Simulation summary

r2SCAN+rVV10 run on Br2 Te2 U1 (C2/m) finished: nearest neighbours (Te–Te) = 2.71 Å, nearest neighbours (U–Br) = 2.86 Å
r2SCAN run on Mo1 V1 W1 (Amm2) finished: nearest neighbours (Mo–Mo) = 2.67 Å, nearest neighbours (V–Mo) = 2.67 Å, nearest neighbours (V–W) = 2.67 Å, nearest neighbours (W–W) = 2.68 Å
r2SCAN+rVV10 run on Sr2 Te3 Zn1 (Pnma) finished: nearest neighbours (Zn–Te) = 2.63 Å, nearest neighbours (Sr–Te) = 3.27 Å
r2SCAN run on Ag2 In1 Mg8 (C2/m) finished: nearest neighbours (Mg–Ag) = 2.70 Å, nearest neighbours (Mg–In) = 2.96 Å
r2SCAN+rVV10 run on C10H10BrO5P (P-1) finished: nearest neighbours (H–O) = 1.00 Å, nearest neighbours (C–H) = 1.08 Å, nearest neighbours (C–O) = 1.23 Å, nearest neighbours (C–C) = 1.35 Å, nearest neighbours (P–O) = 1.51 Å, nearest neighbours (C–Br) = 1.89 Å
r2SCAN run on Y6Ag5Ge (Cmmm) finished: nearest neighbours (Y–Ag) = 3.05 Å, nearest neighbours (Y–Ge) = 3.10 Å
r2SCAN run on Ga4 Rh3 (R-3m) finished: nearest neighbours (Rh–Ga) = 2.50 Å
r2SCAN run on Au1 Li2 Sb1 (F-43m) finished: nearest neighbours (Li–Au) = 2.84 Å, nearest neighbours (Li–Li) = 2.84 Å, nearest neighbours (Li–Sb) = 2.84 Å
r2SCAN run on Ca1 Rh1 Sr3 (Ima2) finished: nearest neighbours (Ca–Rh) = 2.80 Å, nearest neighbours (Sr–Rh) = 2.92 Å
r2SCAN+U run on F4 Mo1 Tl1 (C2/c) finished: nearest neighbours (Mo–F) = 2.04 Å, nearest neighbours (Tl–F) = 2.57 Å
r2SCAN run on PuNi3-type PrNi3 finished: nearest neighbours (Ni–Ni) = 2.43 Å, nearest neighbours (Pr–Ni) = 2.90 Å
r2SCAN run on C3 Fe2 La2 (C2/m) finished: nearest neighbours (Fe–C) = 1.85 Å, nearest neighbours (La–C) = 2.60 Å